[r²SCAN+U] PuCoSrO₅ [C2/c]: abs(m_spin) on Co (SOC) = 2.41 μ_B, abs(m_spin) on Pu (SOC) = 2.01 μ_B, spin contribution to the total magnetic moment with SOC = 4.87 μB per formula unit
[DFT (r2SCAN)] In₈Ni₄Y [I4/mmm]: 400–700 nm absorption cross section per volume of a sphere in water in the small-particle limit = 13 μm²/μm³, 700–1350 nm absorption cross section per volume of a sphere in water in the small-particle limit = 5.6 μm²/μm³
[DFT (r2SCAN)] Al₇Cu₅Sc [Imm2]: 400–700 nm absorption cross section per volume of a sphere in water in the small-particle limit = 9.8 μm²/μm³, 700–1350 nm absorption cross section per volume of a sphere in water in the small-particle limit = 4.3 μm²/μm³
[DFT (r2SCAN)] NpBiTl₂O₈ [Cmmm]: formation enthalpy = -1.54 eV/atom
[hybrid DFT (HSE06)] VLiK₂Cl₆ [Fm3̄m]: theoretical min. direct gap = 2.99 eV
[DFT (r2SCAN)] SrMoCoP2 [I-4m2]: absolute value of eQV_zz/h at the molybdenum nucleus = 2.47 MHz, maximum molybdenum nuclear quadrupole resonance (NQR) frequency = 0.740 MHz, EFG V_zz (Co) = 4.52 ×10²¹ V/m², EFG asymmetry parameter η at the Co site = 0.05, absolute value of eQV_zz/h at the cobalt nucleus = 45.9 MHz, maximum cobalt nuclear quadrupole resonance (NQR) frequency = 9.84 MHz
[r²SCAN+rVV10 shifted to the HSE06 gap] ScBi₂K₃Se₆ [C2/m]: refractive index at 589 nm normal to the ab plane = 2.79, real part of the refractive index for E ∥ a at 589 nm = 3.43, refractive index for 589 nm light polarised parallel to the b-axis = 3.43
[r²SCAN+rVV10] arsenic oxychloride [P2₁/c]: density-of-states mass of conduction electrons = 0.97 m_0, electron effective density of states (Nc) at room temperature = 2.4e+19 cm^-3, splitting between the lowest and second-lowest conduction bands = 1.37 eV, m_h = 0.87 m_0, effective hole mass for density of states calculations = 1.3 m_0, VB effective density of states at room temperature = 3.8e+19 cm^-3